Si–O bond rupture in Si(OH)F$_{2}$-OH on reaction with HF in aqueous medium (3 additional explicit water molecules, 1 M etchant, associative mechanism) was studied in DLPNO-CCSD(T)/CBS//B3LYP-D4 plus ωB97M-V/SMD solvation (remark: this method missed its lab check; the vibrations don't confirm a saddle), where its ΔG(separated reactants → Si-O cleavage TS3) at 25 °C equals 21.9 kJ/mol. The reaction C4H12NSi* + H2 → C4H13NSi + H* at a full inhibitor layer of bis(dimethylamino)dimethylsilane (bound by SiMe2(NMe2)2 + H* → SiC4H12N* + C2H7N; 2.3 per nm²) on hydroxylated monoclinic ZrO2(-111), with 4.5 bridging OH per nm² (1.33 nm² cell) was studied in optB88-vdW//r2SCAN+rVV10 (remark: r2SCAN+rVV10 missed its lab check on layers' densities and losses; a higher saddle may lie on the way), where its activation energy from the adsorbed state equals 1.91 eV and its apparent activation energy relative to the separated reactants equals 1.79 eV. Mg2Hg (Pnma) (r2SCAN structure, axes b < a < c) was studied in r2SCAN, where its ρλ along the a axis at constant λ equals 12.7 ×10⁻¹⁶ Ω m², its (ρ₀λ)_b, constant mean free path equals 12.8 ×10⁻¹⁶ Ω m², its product of bulk resistivity and electron mean free path for current along c, with constant mean free path equals 12.6 ×10⁻¹⁶ Ω m² and its resistivity scaling figure of merit ρλ (constant-λ approximation, from orientation-averaged σ) equals 12.7 ×10⁻¹⁶ Ω m². the gas-phase reaction ZrCl4(NH3) → ZrCl4 + NH3 was studied in a collision-limit estimate on ωB97M(2)//PBE0-D3(BJ) (remark: not checked against measurements), where its log10 k$_{∞}$ (s⁻¹), upper bound, 200 °C equals 6.6, its log10 k$_{∞}$ (s⁻¹), upper bound, 300 °C equals 8.4 and its log10 k$_{∞}$ (s⁻¹), upper bound, 400 °C equals 9.6.